First-principles data

Task: estimate the r²SCAN result for monoclinic CrInCl6 in C2.
Answer: compression modulus 14 GPa

Task: estimate the r²SCAN result for monoclinic NiLiO2 in C2/m (remark: the magnetic order is undecided).
Answer: magnetic moment 0.25 μB/atom